Formula & Symmetry & Case & Theory & Remark & Result \\
\hline
hydroxylated α-Al2O3(0001), with 15.3 bridging OH per nm² & - & O atom (in C2F3O2; bonded to C; accepting an H bond from O) of the adsorbed product of the step OH* + CF3COOH → O2CCF3* + H2O, coverage 0.73 per nm² & PBEsol ΔSCF on r2SCAN+rVV10 geometries & its lab check passed, but had no case like this; the product may have lower forms; less sure, as electrons probably drifted into a level that the hole pulls down & oxygen 1s ionisation energy referred to the adsorbate-free surface's vacuum level after calibration against a single measured line 536.36 eV; XPS chemical shift of O 1s from the substrate component 2.02 eV \\
amorphous InGaZnO4 of low density (5.53 g/cm³) & - & H atom (neighbours In at 1.81 Å (which has 4 O), Zn at 1.83 Å (4 O); nearest O at 2.47 and 2.67 Å) at an O vacancy holding two H (charge 0; as two H on metals; the missing O was bonded to 4 In; nearest metals In at 2.1 Å, In at 2.3 Å, In at 2.3 Å, In at 2.5 Å and Zn at 3.5 Å) & r2SCAN & such values missed their lab check, which had only other elements; a learned potential made the glass; the structure isn't a minimum in HSE06 & nuclear quadrupole coupling constant C_Q of ²H 0.064 MHz; EFG asymmetry parameter η 0.12 \\
β-Si3N4 & P63/m & interstitial H, charge -1, atom: N with 3 Si at 1.68 to 1.74 Å, 2.1 Å from the defect & HSE06 ΔSCF on r2SCAN geometries & such values missed their lab check & N 1s binding energy shift with respect to the corresponding site in the pristine bulk -1.24 eV; ΔE$_{B}$(N 1s) relative to the perfect-crystal N site average -1.13 eV \\
bond scission of adsorbed OC(O)CC(O)CF$_{2}$O that gives OC(O)CC(O)CFO* and F* on copper (111) & - & - & harmonic transition-state theory on RPBE//rev-vdW-DF2 & - & log10(k$_{f}$/s⁻¹) at 200 °C 11.0; log10(k$_{f}$/s⁻¹) at 300 °C 11.3; log10(k$_{f}$/s⁻¹) at 400 °C 11.5; log₁₀(k_−1/s⁻¹), reverse step, per site with θ = 1 for each reacting adsorbate, T = 300 °C 0.6 \\
MnCl2(10-14) & - & reaction Mn(py)2* + 2 Cl* → Mn vacancy + MnCl2(py)2(g) (py = pyridine) at a top Mn atom (originally bonded to 5 Cl), 1.58 nm² cell & RPBE//r2SCAN+rVV10 & not checked against measurements; a state may be metastable & desorption energy (E$_{des}$) of the etch product -0.33 eV \\
TiO$_{2}$ (anatase, 8 f.u.) with Ti partially replaced by 1 Ca and 2 Ta & - & lowest arrangement found, stress-free, space group P1 & r2SCAN+rVV10 & not checked against measurements & ⟨Ti–X⟩ bond length 1.933 angstrom; minimum Ti bond distance d$_{min}$ 1.757 angstrom; effective coordination number (ECN) of titanium 5.5; maximum displacement of titanium atoms from their ideal sites 0.29 angstrom; ⟨Ta–X⟩ bond length 1.971 angstrom; minimum Ta bond distance d$_{min}$ 1.901 angstrom \\
clean TiN(100) & - & reaction Ru(tmm)(CO)3 → Ru(tmm)(CO)2* + CO* (Ru(tmm)(CO)3 = tricarbonyl(trimethylenemethane)ruthenium) at a full inhibitor layer of hexafluoroacetylacetone (enol) (bound by Hhfac → C5HO2F6* + ½ H2; 2.8 per nm²), less one molecule per cell,, 1.78 nm² cell & r2SCAN+rVV10 & its electronic state is in doubt; the inhibitors move aside, over an unknown barrier & q$_{Bader}$ of the reacting Ti atom at the transition state 1.87 e; q$_{Bader}$ of the reacting Ru atom at the transition state 0.86 e; q$_{Bader}$ of the reacting C atom at the transition state 0.84 e \\
short-circuited Pt(110)/Hf$_{0.5}$Zr$_{0.5}$O$_{2}$(001)/Pt(110) capacitor with a polar Pca2_1 film & - & 8 cation planes thick, ordered alloy, fcc Pt strained to fit the film, abrupt single-domain model, polarization counted from cubic fluorite, polarized from bottom to top, with one O vacancy in the outermost layer at the bottom interface, one per 79 Å², neutral cell, planes counted from the interface that the polarization points away from & r2SCAN+rVV10 & not checked against measurements; the electrode is strained by up to 5.7%; an electrode reconstructed & layer-resolved density of states at E$_{F}$ for cation layer 1 0.034 per eV per cation; layer-resolved density of states at E$_{F}$ for cation layer 2 0.0027 per eV per cation; layer-resolved density of states at E$_{F}$ for cation layer 3 0.00019 per eV per cation; layer-resolved density of states at E$_{F}$ for cation layer 4 1.4e-05 per eV per cation; layer-resolved density of states at E$_{F}$ for cation layer 5 2.1e-05 per eV per cation; layer-resolved density of states at E$_{F}$ for cation layer 6 0.00028 per eV per cation \\
SiH3CH2CHCH2 adsorbed on Ni-terminated δ-Ni2Si(100) (axes b < a < c) & - & - & optB88-vdW//rev-vdW-DF2 & the same calculation in rev-vdW-DF2 missed its lab check & adsorption energy E$_{ads}$ (negative = bound) -2.61 eV; E$_{form}$ (ref. CH$_{4}$(g), SiH$_{4}$(g), H$_{2}$(g)) 0.39 eV \\
a-SiO$_{2}$ (4.1 OH/nm²) & - & N atom (in a molecule with no bond to the surface; bonded to 2 C and Si; accepting an H bond from O) of intact adsorbed trimethyl(pyrrolidino)silane, coverage 0.69 per nm² & r2SCAN on r2SCAN+rVV10 geometries & one small patch, and a learned potential made the glass; the surface is metastable, as it has a lower form; at best metastable, as a reacted form is lower & ground-state partial charge on N from Bader analysis -1.46 e; Bader charge on N in the core-hole state, including the charge of the hole -1.30 e; change in adsorbate Bader electron population from the ground state to the core-hole state (overestimates electron transfer) 0.12 \\
single Re atom on freestanding pristine monolayer MoTe$_{2}$ in the 1H phase & - & - & RPBE on r2SCAN+rVV10 geometries & not checked against measurements; a trap on the path costs more to leave & trans-sheet penetration energy barrier measured from the as-landed position 0.02 eV \\
an extra K atom in amorphous Ga2O3 & - & charge +1, Fermi level at mid-gap, mean over cells' lowest sites & DD-PBE0 on r2SCAN geometries & not checked against measurements; a learned potential made the glass & dissolution energy with respect to a free K atom -3.96 eV \\
Al$_{0.75}$Sc$_{0.25}$N (wurtzite), Hf content 6.25% of cation sites, compensating cation vacancies 2.08% of cation sites & - & (0001) film at +2% biaxial strain, one quasi-random Al32Sc12Hf3N48 cell & r2SCAN+rVV10 & this method missed its lab check & high-frequency dielectric constant perpendicular to the c axis 5.02; extraordinary component of the high-frequency dielectric tensor, E ∥ c 5.37 \\
gas-phase reaction Si(NHiPr)(OMe)3 → SiH(OMe)3 + HN=CMe2 & - & - & ωB97M(2)//PBE0-D3(BJ) & not checked against measurements & single-step barrier height in enthalpy at 298 K 303.3 kJ mol⁻¹ \\
RuO$_{4}$* → RuO$_{3}$* + O* on Ru(0001) precovered with 9.8 O/nm² & - & 1.02 nm² cell & r2SCAN+rVV10//rev-vdW-DF2 & the same calculation in rev-vdW-DF2 missed its lab check on clean surfaces' barriers; the saddle has no imaginary mode on a rigid slab; the layer rearranges into a higher form than its reference, and a lower one may exist; it binds differently on the clean surface; the clean surface's value is doubtful & difference in gas-referenced transition-state energy between the covered and clean surfaces (covered − clean) 2.46 eV \\
elemental rhodium & Fm$\bar{3}$m, cubic & freestanding 1.21-nm-thick (110)-oriented thin film, 9 atomic layers, with 9.8 O atoms/nm² adsorbed in an ordered layer on the top face, in a competing spin state with moments of up to 0.78 μB that sum to 1.12 μB & r2SCAN & magnetic here, unlike the bulk, perhaps spuriously; functionals differ widely on its moments & E − E$_{ref}$ per 10-atom cell (ref. = spin state with local moments up to 0.77 μB and a summed moment of 1.32 μB) 0.00 eV \\
gallium mononitride & - & missing nitrogen atom complexed with boron incorporated on the gallium sublattice, in its lowest form at each charge & r2SCAN & not checked against measurements & algebraically smallest eigenvalue of P$_{ij}$, the elastic dipole tensor, in the +3 charge state with E$_{F}$ at the valence-band edge (positive if the crystal expands) -8.5 eV; P$_{2}$ (principal elastic dipole components ordered P$_{1}$ ≤ P$_{2}$ ≤ P$_{3}$, positive = expansive), q = +3, E$_{F}$ = E$_{VBM}$ 1.7 eV; most positive principal value of the elastic dipole tensor for charge state +3, Fermi level pinned at the VBM (positive for an expansive defect) 11.2 eV \\
the gas-phase reaction B(OMe)3 → B(OMe)2 + OMe & - & - & ωB97M-V//PBE0-D3(BJ) & not checked against measurements & bond dissociation enthalpy at 298 K 564.3 kJ mol⁻¹; Δ$_{r}$G (298 K, 1 bar) 510 kJ mol⁻¹; Δ$_{r}$G (500 K, 1 bar) 471 kJ mol⁻¹; Δ$_{r}$G (700 K, 1 bar) 432 kJ mol⁻¹ \\
copper dialuminide & I4/mcm, tetragonal & missing aluminum atom & r2SCAN + defect scattering theory & not checked against measurements & Tr(Δρ$_{0}$)/(3c) (c → 0) 6.65 μΩ cm per at.%; Δρ$_{0}$,a/c in the dilute limit 6.96 μΩ cm per at.%; c-axis residual resistivity per atomic percent in the dilute limit 6.01 μΩ cm per at.% \\
gaseous InI2 & - & name: indium diiodide & r2SCAN-D4//ωB97X-D3(BJ) & not checked against measurements; probably a little low, as the bonds to iodine come out too short & vertical electron affinity 2.47 eV; first VDE of the corresponding monoanion 3.30 eV \\
CH3CH2C adsorbed on Si/Ti-terminated C54-TiSi2(131) (axes a < b < c) & - & - & rev-vdW-DF2 & - & adsorbate net charge from Bader charge analysis -1.81 e; adsorption-induced work function change at a coverage of one adsorbate per 1.11 nm² -0.43 eV; harmonic ν$_{max}$ of the adsorbate 2998 cm-1 \\
gaseous AsBr3 & - & name: arsenic tribromide & B2GP-PLYP-D3(BJ)//ωB97X-D3(BJ) & not checked against measurements & adiabatic ionization energy 9.70 eV; vertical electron affinity 0.64 eV; adiabatic electron affinity 1.99 eV; first VDE of the corresponding monoanion 3.78 eV \\
gas-phase reaction SrI2 → SrI + I & - & - & PBE0-D3(BJ) & - & R(Sr-I_LG) in the reactant, LG = leaving group 2.984 angstrom; overall Wiberg-Mayer bond order between the leaving ligand and the rest of the complex 0.40; relaxed bond force constant k$_{relaxed}$ for the bond that dissociates 95 N/m; total Bader charge of the departing ligand in the reactant complex -0.80 e; D$_{e}$ (frozen fragment geometries) 374 kJ mol⁻¹ \\
O segregated at the Σ5 (310)[001] symmetric tilt grain boundary in fcc Al & - & one solute atom per 1.01 nm² & r2SCAN & not checked against measurements & free-surface segregation energy of an interstitial solute in bulk aluminum (Al), solute at its post-cleavage position without relocation (negative if favourable) -0.21 eV \\